0.5 ML O(3-fold hollow)/Mo(110)-(2×1), Cl atom (in Cl4Mo; bonded to Mo; one of 2 alike) of reacted MoCl5 (split into Cl4Mo (on Mo and O) and Cl (on Mo)), at a coverage of 0.89/nm²; RPBE ΔSCF on r2SCAN+rVV10 geometries (remark: its lab check passed, but had no case like this; other products may be lower); Cl 2p3/2 core-level binding energy (CLBE, Fermi-level reference, aligned to one measured peak): 197.62 eV
gaseous In(NMe2)2⁻, singlet, anion of: bis(dimethylamido)indium; ωB97X-D3(BJ); q_Hirshfeld(In): 0.00 e; sum of Hirshfeld atomic charges within each NMe2 ligand: -0.50 e
AlMe3 adsorbed on amorphous SiO2 with 4.1 F per nm², 0.69 intact molecules per nm²; r2SCAN+rVV10 (remark: not checked against measurements; one small patch, and a learned potential made the glass; the surface is metastable, as it has a lower form; at best metastable, as a reacted form is lower in r2SCAN+rVV10); adsorption energy referenced to half a gas-phase Al2Me6 dimer: -0.03 eV
Ru at the Σ5 (310)[001] symmetric tilt grain boundary of Rh (fcc), 1.09 solute atoms/nm²; r2SCAN (remark: this method missed its lab check); segregation energy at the most favorable segregation site, referenced to the lowest-energy bulk Rh site (negative means segregation is favorable): -0.09 eV
5L-WS2 in the AbA BcB AbA BaB AcA configuration, sites labeled bottom to top, uppercase for anions and lowercase for cations; r2SCAN+rVV10; fixed lattice constant (a = a_monolayer): 3.173 angstrom
amorphous In-Zn-O with In:Zn = 1:1, O atom (bonded to 4 In; 3.81 Å from the defect) at interstitial H (charge +1; as a hydroxyl; nearest metals In at 2.6 Å, Zn at 2.6 Å, In at 2.7 Å, In at 2.9 Å and In at 3.0 Å); LAK on r2SCAN geometries (remark: such values missed their lab check; a learned potential made the glass; includes a lasting rearrangement of the glass); C_Q (e²qQ/h) of ¹⁷O: 2.35 MHz
substrate-free Hf0.5Zr0.5O2 film with a thickness of 5 cation layers, cut parallel to the (111) plane of the polar Pca21 crystal, polar axis c, Hf and Zr in alternate planes, with 1 × (O replaced by N on the positive face and H⁺ added on the negative face) per 45 Å² cell; r2SCAN+rVV10 (remark: not checked against measurements); average bond length d_avg of O coordinated to 4 metal atoms at the surface with positive polarization charge: 2.16 angstrom; ⟨q_Bader⟩ of O_4c at the positive polar surface: -1.34 e
gaseous SiBr3N(CH3)2, 10 Pa diluted in 100 Pa N2; unimolecular rate theory on ωB97M(2)//PBE0-D3(BJ) (remark: the same calculation in ωB97M-V missed its lab check on main-group rates); common logarithm of the upper bound to the total one-step unimolecular thermal decomposition rate in s⁻¹ at 100 °C: -31.1; common logarithm of the upper bound to the total one-step unimolecular thermal decomposition rate in s⁻¹ at 200 °C: -21.2; common logarithm of the upper bound to the total one-step unimolecular thermal decomposition rate in s⁻¹ at 300 °C: -14.2; common logarithm of the upper bound to the total one-step unimolecular thermal decomposition rate in s⁻¹ at 400 °C: -9.2; temperature at which the maximum estimate of the total one-step unimolecular dissociation rate reaches 0.01 s⁻¹: 625 °C